Calculated properties

We ran r²SCAN on Ta$_{6}$CrMo$_{5}$ (Immm, #71) (+3% (010) biaxial strain, out-of-plane dimension fixed) and found that its density of states within about 0.4 eV of the Fermi level is 0.888 states/eV per atom and its mean in-plane stress, positive in tension is 14.16 GPa.
When TiWAl$_{10}$ (P312, #149) (+1.5% (0001) biaxial strain) is calculated with SCAN+rVV10, the density of states within about 0.4 eV of the Fermi level is 0.361 states/eV per atom and the spin polarisation near the Fermi level is -28.76 %.
When Ir$_{3}$Co (Imm2, #44) (spin spiral, turn angle 120°) is calculated with r²SCAN, the density of states within about 0.4 eV of the Fermi level is 0.964 states/eV per atom and the largest spin moment on one atom is 2.144 μB.
When Pt$_{3}$Rh$_{2}$Al (Cmmm, #65) is calculated with GGA-PBEsol, the density of states within about 0.4 eV of the Fermi level is 1.114 states/eV per atom, the shear modulus (Hill average) is 102.0 GPa, the Young's modulus (Hill average) is 270.6 GPa, the Poisson's ratio (Hill average) is 0.326, the longitudinal speed of sound in a polycrystal is 4.986 km/s and the transverse speed of sound in a polycrystal is 2.534 km/s.
When TiVRh (P2/c, #13) is calculated with r²SCAN, the density of states within about 0.4 eV of the Fermi level is 0.971 states/eV per atom.
We ran SCAN+rVV10 on Sr2Nb3O8 (C2/m) (remark: doubtful: a missing or small moment may come from starting with too little spin, or none) and found that its density of states within about 0.4 eV of the Fermi level is 0.303 states/eV per atom.
We ran SOGGA11 on Ir$_{8}$Ni$_{3}$ (C2/m, #12) (P = 2.5 GPa) and found that its density of states within about 0.4 eV of the Fermi level is 1.249 states/eV per atom.
We ran HSEsol on WCr10 (C2/m) (-0.5% biaxial strain in the (010) plane) and found that its density of states within about 0.4 eV of the Fermi level is 0.443 states/eV per atom.
When TiCo$_{6}$Si$_{5}$ (Cmmm, #65) (P = 6 GPa) is calculated with r²SCAN+rVV10, the density of states within about 0.4 eV of the Fermi level is 0.377 states/eV per atom, the spin polarisation near the Fermi level is 15.64 % and the largest spin moment on one atom is 1.091 μB.
We ran N12 on Mo$_{6}$Co$_{7}$ (R$\bar{3}$m, #166) (P = 3 GPa) and found that its density of states within about 0.4 eV of the Fermi level is 1.222 states/eV per atom, its spin polarisation near the Fermi level is -4.51 % and its largest spin moment on one atom is 0.813 μB.
When MnCoPt6Ni6 (Cm) is calculated with r²SCAN, the density of states within about 0.4 eV of the Fermi level is 0.824 states/eV per atom, the spin polarisation near the Fermi level is -50.76 % and the largest spin moment on one atom is 3.815 μB.
When Zr3O (P-31c) is calculated with r²SCAN, the density of states within about 0.4 eV of the Fermi level is 0.496 states/eV per atom.
When NbMoC$_{2}$ (P$\bar{6}$2m, #189) is calculated with r²SCAN (remark: doubtful: the average over energy may be far from the value at the Fermi level itself, and can even change the other way), the density of states within about 0.4 eV of the Fermi level is 0.552 states/eV per atom.
We ran r²SCAN+D3(BJ) on HfPtVS$_{6}$ (P$\bar{3}$1c, #163) (remark: doubtful: the average over energy may be far from the value at the Fermi level itself, and can even change the other way) and found that its density of states within about 0.4 eV of the Fermi level is 0.312 states/eV per atom.
When Ba$_{2}$CuAuAs$_{2}$ (C2/m, #12) ([010]–[100] shear strain: +2.25%) is calculated with r²SCAN, the density of states within about 0.4 eV of the Fermi level is 0.139 states/eV per atom.
When Ta2Nb2GeP7 (P1) is calculated with r²SCAN, the density of states within about 0.4 eV of the Fermi level is 0.308 states/eV per atom.